Within BEEF-vdW, trigonal GeSb₄Se₇ (P3̄m1) is found to have a stiffness matrix element C33 of 11.70 GPa, a stiffness matrix element C44 of 5.82 GPa and an isotropic Poisson ratio (VRH) of 0.219.
Within DFT-PBEsol, Ta3MoC4 (R-3m) is found to have a stiffness matrix element C33 of 574.6 GPa, a stiffness matrix element C44 of 268.4 GPa, an isotropic Poisson ratio (VRH) of 0.240, a longitudinal wave speed cL in a polycrystal of 6.935 km s⁻¹, a vt (polycrystal) of 4.056 km s⁻¹ and a Debye temperature (elastic) of 606.9 K.
Within DFT-r2SCAN, trigonal Cs₂CeBr₆ (P3̄m1) is found to have a stiffness matrix element C33 of 20.12 GPa, a stiffness matrix element C44 of 3.90 GPa and an isotropic Poisson ratio (VRH) of 0.299.
Sc2OsPd (P4/mmm) was studied in DFT-HSE06, where its stiffness matrix element C33 equals 220.3 GPa, its stiffness matrix element C44 equals 60.49 GPa, its isotropic Poisson ratio (VRH) equals 0.286, its longitudinal wave speed cL in a polycrystal equals 5.013 km s⁻¹, its vt (polycrystal) equals 2.745 km s⁻¹ and its Debye temperature (elastic) equals 353.6 K.
Within DFT-r2SCAN, tetragonal V₂NbGa₂ (P4/mbm) is found to have a stiffness matrix element C33 of 256.2 GPa, a stiffness matrix element C44 of 114.1 GPa, an isotropic Poisson ratio (VRH) of 0.301, a longitudinal wave speed cL in a polycrystal of 6.094 km s⁻¹, a vt (polycrystal) of 3.254 km s⁻¹ and a Debye temperature (elastic) of 439.9 K.
tetragonal ordered Mg₀.₅Cd₀.₅S (P4̄m2) was studied in DFT-HSE06, where its stiffness matrix element C33 equals 71.65 GPa, its stiffness matrix element C44 equals 29.51 GPa, its isotropic Poisson ratio (VRH) equals 0.352, its longitudinal wave speed cL in a polycrystal equals 4.986 km s⁻¹, its vt (polycrystal) equals 2.383 km s⁻¹ and its Debye temperature (elastic) equals 276.4 K.
Within DFT-PBEsol, tetragonal ZnY₂SiN₄ (I4̄2m) is found to have a stiffness matrix element C33 of 166.5 GPa, a stiffness matrix element C44 of 18.80 GPa, an isotropic Poisson ratio (VRH) of 0.404, a longitudinal wave speed cL in a polycrystal of 5.881 km s⁻¹, a vt (polycrystal) of 2.357 km s⁻¹ and a Debye temperature (elastic) of 330.7 K.
rhombohedral YAlCO (R3̄m) was studied in DFT-r2SCAN, where its stiffness matrix element C33 equals 290.1 GPa, its stiffness matrix element C44 equals 119.0 GPa, its isotropic Poisson ratio (VRH) equals 0.219, its longitudinal wave speed cL in a polycrystal equals 8.402 km s⁻¹, its vt (polycrystal) equals 5.043 km s⁻¹ and its Debye temperature (elastic) equals 700.1 K.
tetragonal TaCu₂Al₅ (I4/mmm) was studied in DFT-r2SCAN, where its stiffness matrix element C33 equals 134.3 GPa, its stiffness matrix element C44 equals 98.87 GPa, its isotropic Poisson ratio (VRH) equals 0.311, its longitudinal wave speed cL in a polycrystal equals 5.729 km s⁻¹, its vt (polycrystal) equals 3.003 km s⁻¹ and its Debye temperature (elastic) equals 411.2 K.
Within DFT-PBEsol, tetragonal KCd₄Bi₃ (P4/mmm) is found to have a stiffness matrix element C33 of 41.05 GPa, a stiffness matrix element C44 of 0.78 GPa and an isotropic Poisson ratio (VRH) of 0.458.
hexagonal HfV₆P₄ (P6̄m2) was studied in DFT-PBEsol, where its stiffness matrix element C33 equals 289.7 GPa, its stiffness matrix element C44 equals 97.46 GPa, its isotropic Poisson ratio (VRH) equals 0.347, its longitudinal wave speed cL in a polycrystal equals 6.620 km s⁻¹, its vt (polycrystal) equals 3.202 km s⁻¹ and its Debye temperature (elastic) equals 453.6 K.
hexagonal MoAu₇ (P6̄m2) was studied in DFT-HSE06, where its stiffness matrix element C33 equals 266.6 GPa, its stiffness matrix element C44 equals 39.85 GPa, its isotropic Poisson ratio (VRH) equals 0.390, its longitudinal wave speed cL in a polycrystal equals 3.479 km s⁻¹, its vt (polycrystal) equals 1.478 km s⁻¹ and its Debye temperature (elastic) equals 192.6 K.